{"compound": "tetragonal Sr2ZrSnO6", "space_group": "No. 87", "method": "WC", "remark": "doubtful: it includes the strain energy of another functional's geometry", "energy of formation [eV per atom]": -2.95}
{"compound": "monoclinic In2FeAlO6", "space_group": "No. 12", "method": "DFT (PBEsol)", "energy of formation [eV per atom]": -1.55}
{"compound": "GeHf5N8", "space_group": "Pm", "method": "optB88-vdW", "energy of formation [eV per atom]": -1.60}
{"compound": "trigonal AlNO4", "space_group": "No. 154", "method": "SevenNet-l3i5 (machine-learned potential)", "energy of formation [eV per atom]": -1.00}
{"compound": "orthorhombic LaNbCoAu", "space_group": "No. 38", "method": "PET-OMat-S (machine-learned potential)", "energy of formation [eV per atom]": -0.05}
{"compound": "monoclinic Pb2STe", "space_group": "No. 5", "method": "SevenNet-0 (machine-learned potential)", "energy of formation [eV per atom]": -0.47}
{"compound": "monoclinic LaAsS3", "space_group": "No. 11", "method": "PET-MAD-S 1.6 (machine-learned potential)", "energy of formation [eV per atom]": -1.40}
{"compound": "LuAl3O6", "space_group": "R3", "method": "PBEsol+D3(BJ)", "energy of formation [eV per atom]": -3.36}
{"compound": "Al3Sb2As", "space_group": "P3m1", "method": "r²SCAN+D3(BJ)", "energy of formation [eV per atom]": -0.32}
{"compound": "tetragonal HfTiNbN3", "space_group": "No. 107", "method": "PET-OMat-S (machine-learned potential)", "energy of formation [eV per atom]": -1.52}
{"compound": "monoclinic Mg2Cd3HgTe6", "space_group": "No. 8", "method": "r²SCAN+D3(BJ)", "remark": "doubtful: it includes the strain energy of another functional's geometry", "energy of formation [eV per atom]": -0.62}
{"compound": "cubic Mo4AlSe8", "space_group": "No. 216", "method": "PW91", "remark": "doubtful: it includes the strain energy of another functional's geometry", "energy of formation [eV per atom]": -0.64}
{"compound": "monoclinic Hf4Ti2C3N3", "space_group": "No. 6", "method": "DFT (PBEsol)", "remark": "doubtful: it includes the strain energy of another functional's geometry", "energy of formation [eV per atom]": -1.44}
{"compound": "monoclinic Ga3AlAs3Sb", "space_group": "No. 6", "method": "DFT (PBE)", "remark": "doubtful: it includes the strain energy of another functional's geometry", "energy of formation [eV per atom]": -0.29}
{"compound": "tetragonal LiMnSbO4", "space_group": "No. 95", "method": "PBE+U", "energy of formation [eV per atom]": -2.10}
{"compound": "orthorhombic MgAg2SiS4", "space_group": "No. 39", "method": "MACE-MPA-0 (machine-learned potential)", "energy of formation [eV per atom]": -0.65}
{"compound": "rock-salt HfN", "space_group": "Fm-3m", "method": "r²SCAN+rVV10", "energy of formation [eV per atom]": -2.07, "experiment": "formation enthalpy = -374 kJ/mol (298 K)"}
{"compound": "rhombohedral Ge3Si3N8", "space_group": "No. 146", "method": "PET-OMat-S (machine-learned potential)", "energy of formation [eV per atom]": -0.54}
{"compound": "monoclinic In2GaAlAs4", "space_group": "No. 8", "method": "vdW-DF", "remark": "doubtful: it includes the strain energy of another functional's geometry", "energy of formation [eV per atom]": -0.31}
{"compound": "trigonal W2S3Se", "space_group": "No. 156", "method": "r2SCAN meta-GGA", "remark": "doubtful: it includes the strain energy of another functional's geometry", "energy of formation [eV per atom]": -0.83}
{"compound": "hexagonal BaSrMn2O6", "space_group": "No. 187", "system": "FM", "method": "r2SCAN meta-GGA", "energy of formation [eV per atom]": -2.59}
{"compound": "tetragonal RbAgSe", "space_group": "No. 139", "method": "DFT (PBE)", "energy of formation [eV per atom]": -0.69}
{"compound": "tetragonal SrBaHf2O6", "space_group": "No. 123", "method": "r2SCAN meta-GGA", "energy of formation [eV per atom]": -3.64}
{"compound": "FeSi-type ruthenium monosilicide", "method": "PET-OMat-S (machine-learned potential)", "energy of formation [eV per atom]": -0.62, "experiment": "RuSi (phase not stated): formation enthalpy = -15.9 kcal/mol (298 K)"}
{"compound": "orthorhombic zirconium dioxide", "space_group": "No. 29", "method": "LAK", "remark": "doubtful: it includes the strain energy of another functional's geometry", "energy of formation [eV per atom]": -3.78, "experiment": "ZrO2 (α, monoclinic, P21/c): formation enthalpy = -263.04 kcal/mol (single crystal, 298.15 K)"}
{"compound": "hexagonal Hf4Sn3", "space_group": "No. 191", "method": "DFT (PBEsol)", "energy of formation [eV per atom]": -0.13}
{"compound": "trigonal InNbC2", "space_group": "No. 156", "system": "P3m1 configuration, 12% heteroatomic pairs", "method": "DFT (PBE)", "remark": "doubtful: it includes the strain energy of another functional's geometry", "energy of formation [eV per atom]": 0.59}
{"compound": "orthorhombic Zn2C", "space_group": "No. 58", "method": "DFT (PBEsol)", "energy of formation [eV per atom]": 0.63}
{"compound": "orthorhombic SrPbSn2O6", "space_group": "No. 38", "method": "vdW-DF", "energy of formation [eV per atom]": -1.85}
{"compound": "rhombohedral Al2PSb", "space_group": "No. 160", "method": "PET-OMAD-S (machine-learned potential)", "energy of formation [eV per atom]": -0.27}
{"compound": "niobium diselenide", "system": "2D slab", "method": "SevenNet-0 (machine-learned potential)", "energy of formation [eV per atom]": -0.81}
{"compound": "Ba2LaSbS6", "space_group": "Fm-3m", "method": "DFT-LDA", "energy of formation [eV per atom]": -1.45}